Computed values

Compound, System, Functional, Remark, Change in spin moment of the ferromagnetic slab upon adsorption [μB per molecule]
clean Co(0001) single-crystal surface, "ordered monolayer of the alcohol C4H10O (R-OH → RO* + ½ H2, R = butyl), Γ = 5.44 molecules nm⁻², 2/cell", BEEF-vdW on rev-vdW-DF2 geometries, not checked against measurements; uncertain by about 0.2 μB, 0.1